Formula  Space group  System  Theory  Result
Mg2TiVWN5  P63mc  wavelength: 633, thickness: 10  r2SCAN meta-GGA  solar absorptance α<sub>s</sub> (flat surface) 65 %; light transmittance τ<sub>v</sub> of a layer of thickness 10 nm under daylight illumination 59 %; spectrally averaged (400–700 nm) volume-normalised absorption of a small nanosphere in water 8.8 μm² per μm³; spectrally averaged (700–1350 nm) volume-normalised absorption of a small nanosphere in water 7.2 μm² per μm³; average interband ε<sub>2</sub> from 800 to 2500 nm 14.0
Sc<sub>2</sub>Y<sub>2</sub>BaLi<sub>2</sub>Te<sub>6</sub>  R-3m  -  r2SCAN meta-GGA  solar absorptance α<sub>s</sub> (flat surface) 61 %; light transmittance τ<sub>v</sub> of a layer of thickness 10 nm under daylight illumination 83 %; localized surface plasmon resonance quality factor −ε<sub>1</sub>/ε<sub>2</sub> at 633 nm 0.00; power reflection coefficient at 633 nm 17 %; polarization contrast in reflectance at 633 nm 16 points; redness minus yellowness (a* − b*) 28